crystal & symmetry & system & functional & remark & result \\
\hline
reconstructed α-cristobalite SiO$_2$(101) bearing NH$_2$, after substitution of 2.5 NH$_2$/nm² by F & - & reaction NH2(surface) + 1/2 F2(g) → F(surface) + 1/2 N2(g) + H2(g), 1.63 nm² surface cell & rev-vdW-DF2//r2SCAN+rVV10 & not checked against measurements; the surface is metastable, as it has a lower form & coverage-averaged reaction energy, 0 → this coverage -2.63 eV \\
NbSi$_2$ (niobium disilicide) & P6$_2$22, hexagonal & calcium replacing silicon & r2SCAN & - & QTAIM atomic charge q(Ca) 1.12 e; Ca site moment, m(Ca) 0 μ_B; relaxation volume 14.4 Å3; closest Ca-Si contact 2.72 Å; closest Ca-Nb contact 2.79 Å \\
reaction Sc(Me-amd)Cp2(g) + Al(N(CH3)2)3(g) → ScAl(s) + 15/2 C2H2(g) + 5 HCN(g) + 17/2 H2(g) & - & Me-amd: N,N'-dimethylacetamidinate & optB88-vdW//rev-vdW-DF2 & this method missed its lab check, putting depositions too far uphill & reaction energy from total electronic energies 30.96 eV; Gibbs free energy of reaction at 200 °C and 1 bar partial pressure of each gas 14.78 eV; Gibbs free energy of reaction at 300 °C and 1 bar partial pressure of each gas 12.00 eV; Gibbs free energy of reaction at 400 °C and 1 bar partial pressure of each gas 9.19 eV \\
RuCp2 adsorbed on bare anatase TiO2(001) & - & adsorbed as the whole molecule, 0.78 per square nanometre & r2SCAN+rVV10 & the real surface's reconstruction is left out; the surface is metastable, as it has a lower form; a bond of the surface opens & shortest C(adsorbate)-Ti(surface) bond length 2.47 Å; largest Δd(C-C) on adsorption 0.030 Å; largest Ru-C bond length change, adsorbed minus free molecule -0.028 Å \\
reaction Al(Me-amd)(CH3)2* → Al(Me-amd)(CH3)* + CH3* on Al-terminated NiAl(100) & - & Me-amd: N,N'-dimethylacetamidinate & harmonic transition-state theory on optB88-vdW//rev-vdW-DF2 & the same calculation in rev-vdW-DF2 missed its lab check on barriers; close to its periodic image, so may depend on the cell's size & log10 of the forward rate constant in s⁻¹ at 200 °C 7.9; log10 of the forward rate constant in s⁻¹ at 300 °C 8.9; log10 of the forward rate constant in s⁻¹ at 400 °C 9.5; 300 °C reverse rate constant per site at unit coverages, log10(k/s⁻¹) 2.5; log10 of the reactive sticking coefficient at 300 °C 0.0 \\
TaN (tantalum nitride) & P$\bar{6}$m2, hexagonal & Ar bound to the N vacancy & PBEsol on rescaled r2SCAN geometries & not checked against measurements; the small cell strains the interstitial, raising its energy; a lower, broken-up form of the interstitial isn't counted & log₁₀(N$_{vac}$/N$_{host}$) for a trapped Ar fraction of 0.5 at T = 100 °C -104.9; log₁₀(N$_{vac}$/N$_{host}$) for a trapped Ar fraction of 0.5 at T = 400 °C -57.9; log₁₀(N$_{vac}$/N$_{host}$) for a trapped Ar fraction of 0.5 at T = 800 °C -36.2 \\
a-SiOₓ (x = 1.5, Si$_{44}$O$_{66}$ model) & - & reaction Si-Si + HCl → Si-Cl + H-Si of one molecule with one Si-Si bond, single site chosen for a low-energy TS: bond length 2.3 Å, Si under attack bound to 2 O and 2 Si, departing Si bound to 3 O and 1 Si with angles of 107°, 108° and 116° to that bond & transition-state theory on r2SCAN+rVV10 & not checked against measurements; the glass is a bond-switching model; other bonds change too; no tunnelling or back reaction & log₁₀ A (pre-exponential factor A in s⁻¹, with zero-point correction, 900 °C) 12.6 \\
polar Pca2₁ phase of Hf$_{0.5}$Zr$_{0.5}$O$_2$ with 6.25 cat.% Ca and compensating vacancies on 3.12% of O sites & - & (111) layer under equibiaxial strain of 0%, one Hf$_{15}$Zr$_{15}$Ca$_2$O$_{62}$ special quasi-random cell, domain-wall-free switching with interchange of spacer and polar sublayers & LDA & not checked against measurements & polarization switching barrier 52.9 meV per formula unit; E$_{reversed}$ − E$_{initial}$ (dopants fixed in place) 47.4 meV per formula unit; spontaneous polarization P$_s$ (half the switched charge along c) 47.1 μC/cm² \\
reaction SiH3CH3* → SiH2CH3* + H* on Si-terminated CoSi2(111) precovered with 2.7 Me-amd per nm² & - & 1.49 nm² cell, Me-amd: N,N'-dimethylacetamidinate & optB88-vdW//rev-vdW-DF2 & the same calculation in rev-vdW-DF2 missed its lab check on clean surfaces' barriers; the layer has a lower arrangement that the search missed; counts from the reactant's rearranged layer; the top may be too high, as its layer is in a higher form than the reactant's & saddle-point energy with respect to the gaseous reactant 0.53 eV \\
wz-AlN:Zn,Ge with 16.7% Zn and 16.7% Ge as percentages of all cation sites & - & fully relaxed, one Al$_{32}$Zn$_8$Ge$_8$N$_{48}$ SQS, lowest unconstrained polarization switching pathway found for 48 f.u. & r2SCAN & not checked against measurements & polarization switching barrier 82.6 meV per formula unit \\
ordered Mg$_{0.25}$Zn$_{0.75}$Se & P$\bar{4}$3m, cubic & antimony replacing zinc, atomically ordered alloy, growth limit most favourable to defect formation, antimony and zinc chemical potentials of 0 and -1.21 eV, respectively, measured from the elements & r2SCAN with HSE06 band edges & an unsure finite-size correction; not checked against measurements & formation energy at the VBM for charge state +3 -0.20 eV \\
rhombohedral lanthanum aluminate & R$\bar{3}$c, rhombohedral & tungsten replacing lanthanum & DD-RSH-CAM & - & nearest-neighbour W–O distance, charge state +3 1.71 Å; magnitude of the W displacement from its lattice site for defect charge +3 0.65 Å; nearest-neighbour W–O distance, charge state +1 1.98 Å; magnitude of the W displacement from its lattice site for defect charge +1 0.89 Å; nearest-neighbour W–O distance, charge state 0 2.01 Å; magnitude of the W displacement from its lattice site for defect charge 0 0.84 Å \\